With ωB97X-D3(BJ), we obtain for gaseous [(CuBr)2]⁻ (doublet, rearranged, anion of: copper monobromide dimer) an ω_harm (mode 1 of 6, numbered by increasing wavenumber) of 50 cm-1, an ω_harm (mode 2 of 6, numbered by increasing wavenumber) of 76 cm-1, an ω_harm (mode 3 of 6, numbered by increasing wavenumber) of 98 cm-1, an ω_harm (mode 4 of 6, numbered by increasing wavenumber) of 146 cm-1, an ω_harm (mode 5 of 6, numbered by increasing wavenumber) of 187 cm-1 and an ω_harm (mode 6 of 6, numbered by increasing wavenumber) of 314 cm-1. With rev-vdW-DF2, we obtain for the band of the bend of OH bonded to Si (mixed with the Si-O stretch of OH bonded to Si; the lower in wavenumber of 2 such; 4 modes per cell) at the reacting site before the step O-H* + SiMe3Cl → O-SiMe2Cl* + CH4 on α-cristobalite SiO₂(101) slab bearing 4.9 single silanols (≡Si-OH) per square nanometer of surface (1.6 nm² cell) (remark: such values missed their lab check in r2SCAN+rVV10) an intensity-weighted harmonic frequency ΣI_iω_i/ΣI_i of 904 cm-1. Calculations on Sc on Hf's site next to Si on Hf's site in monoclinic HfO2 (P21/c) (charge -1, C1 symmetry, local vibrational mode: the highest of 2, mainly a stretch of O-Si) with RPBE at r²SCAN's lattice (remark: its lab check passed, but had no case like this) yield a harmonic wavenumber of 948 cm-1. Calculations on the band of the rock of CH3 bonded to Si (mixed with the antisymmetric Si-C stretch of CH3 bonded to Si; the 3rd highest in wavenumber of 3 such; 2 modes per cell) at the reacting site after the step SiMe3(NMe2) → SiMe3* + NMe2* on clean Si(100)-p(2×2) with buckled dimers (1.2 nm² cell) with rev-vdW-DF2 (remark: the product may have lower forms) yield an intensity-weighted harmonic frequency ΣI_iω_i/ΣI_i of 681 cm-1.